Calculated properties

SiMe3(NMe2) adsorbed on bare Ni(100), coverage 1.04 per nm², intact / r²SCAN+rVV10 / net QTAIM charge of the adsorbate: 0.00 e / Δφ upon adsorption: -1.50 eV / absolute Hirshfeld spin moment of the adsorbate: 0.07 Bohr magnetons
I(ads) on NbSi2(10-12) (Si termination, Nb precoverage 16.9 nm⁻²), 1.53 nm² of surface per periodic cell / rev-vdW-DF2 (remark: the surface itself rearranges; the layer rearranges into a lower form than its reference; the layer is metastable) / net atoms-in-molecules (AIM) charge of the adsorbate: -0.57 e / work function shift upon adsorption: 0.09 eV / highest harmonic vibrational frequency of the adsorbate: 107 cm⁻¹
ZrCl4 on AlN(10-10) with each top-layer Al capped by one F and each top-layer N by one H, 1.08 intact molecules per nm² / r²SCAN+rVV10 / net QTAIM charge of the adsorbate: 0.04 e / adsorption-induced vacuum level shift: 0.76 eV
NH2 adsorbed on Ru(0001) precovered with 2.9 PF3 per nm², 1.02 nm² cell / rev-vdW-DF2 / net atoms-in-molecules (AIM) charge of the adsorbate: -0.29 e / work function shift upon adsorption: -0.27 eV / highest harmonic vibrational frequency of the adsorbate: 3404 cm⁻¹